Formula; Space group; Case; Method; Remark; E_surf [J/m^2]
(001) MgFeF4 surface; C2/c, no. 15; film 5.3 angstroms in thickness; PBEsol; -; 0.61
(100) Ba2TeH2 surface; I4/mmm, no. 139; film 13.0 angstroms in thickness; PBEsol; -; 0.79
(101) Ru2Al3 surface; I4/mmm, no. 139; film 9.0 angstroms in thickness; PET-MAD-S 1.6 (machine-learned potential); -; 2.73
(100) CaRh2Al2 surface; P4/mbm, no. 127; film 7.4 angstroms in thickness; HSE06; doubtful: it includes the strain energy of another functional's geometry; 1.86